Simulation summary

MIM capacitor stack with an amorphous HfO$_{2}$ dielectric and Pt(111) electrodes, heterointerface 2 by DFT-HSE06 (remark: one small model of the interface; run without spin; this method failed its lab check on electron barriers) -> hole barrier height from the Fermi level to the oxide VBM 2.13 eV
w-AlN(0001) capacitor (Pd(111) electrodes, shorted, V = 0), 8 cation layers, mismatch taken up by straining the fcc Pd, abrupt interfaces, no domain walls, layers counted from the electrode the polarization points away from by r²SCAN+rVV10 (remark: not checked against measurements) -> plane-resolved DOS at E = E$_{F}$ in cation plane no. 1 0.0066 per eV per cation, plane-resolved DOS at E = E$_{F}$ in cation plane no. 2 0.0019 per eV per cation, plane-resolved DOS at E = E$_{F}$ in cation plane no. 3 0.00023 per eV per cation, plane-resolved DOS at E = E$_{F}$ in cation plane no. 4 3e-05 per eV per cation, plane-resolved DOS at E = E$_{F}$ in cation plane no. 5 7.8e-05 per eV per cation, plane-resolved DOS at E = E$_{F}$ in cation plane no. 6 0.00062 per eV per cation
cubic GaP, chromium substitutional on gallium (CrGa) by DD-RSH-CAM -> nearest-neighbour Cr–P distance, charge state +1 2.36 angstrom, Δr(Cr) from the lattice site, q = +1 0.12 angstrom, nearest-neighbour Cr–P distance, charge state 0 2.37 angstrom, Δr(Cr) from the lattice site, q = 0 0.07 angstrom, nearest-neighbour Cr–P distance, charge state -1 2.39 angstrom, Δr(Cr) from the lattice site, q = -1 0.01 angstrom
amorphous HfO$_{2}$ surface at a coverage of 6.7 OH per nm², O atom (bonded to H and C, and to Hf of the surface) of intact adsorbed CF3COOH, adsorbed at an areal density of 0.84/nm² by r²SCAN ΔSCF on r²SCAN+rVV10 geometries (remark: not checked against measurements; one small patch, and a learned potential made the glass; at best metastable, as a reacted form is lower; a bond of the surface opens) -> O 1s core-level shift with respect to the O atom bound to H and C in gaseous CF$_{3}$COOH -3.75 eV, initial-state part of the O 1s shift (relative to O bonded to H and C in gaseous CF3COOH) -1.70 eV, final-state (screening) part of the O 1s shift (relative to O bonded to H and C in gaseous CF3COOH) -2.05 eV
atomic Cl adsorbed on Mo(110) by optB88-vdW//rev-vdW-DF2 (remark: the same calculation in rev-vdW-DF2 missed its lab check on binding energies) -> harmonic Gibbs free energy of adsorption at 10 Pa and 200 °C -3.35 eV, harmonic Gibbs free energy of adsorption at 10 Pa and 300 °C -3.14 eV, harmonic Gibbs free energy of adsorption at 10 Pa and 400 °C -2.93 eV
oxygen interstitial (O_i) in a-InGaZnO$_{4}$ quenched at a rate of 270 K/ps, at a site where it rests at charge 0 as a peroxide ion, with O bonded to In at 2.18 Å, In at 2.21 Å, and O bonded to In at 2.11 Å by DFT-HSE06 (remark: a learned potential made the glass; not checked against measurements, and a related check on crystals missed; the RPA puts such levels lower in energy; one site in one model) -> (0/2-) thermodynamic transition level below the conduction band edge 0.88 eV
manganese–arsenic neutral-atom pair in isolation, lowest electronic state found, head-on collision, vs. center-of-mass energy by scalar-relativistic MP2 (remark: not checked against measurements; less sure, as one determinant describes the pair poorly) -> closest-approach distance at 30 eV 1.282 angstrom, closest-approach distance at 100 eV 1.012 angstrom
magnesium–iodine neutral-atom pair in isolation, lowest electronic state found, head-on collision, vs. center-of-mass energy by scalar-relativistic PBE0 (remark: not checked against measurements) -> closest-approach distance at 1 eV 1.953 angstrom, closest-approach distance at 3 eV 1.848 angstrom, closest-approach distance at 10 eV 1.634 angstrom, closest-approach distance at 30 eV 1.353 angstrom, closest-approach distance at 100 eV 1.027 angstrom, closest-approach distance at 300 eV 0.782 angstrom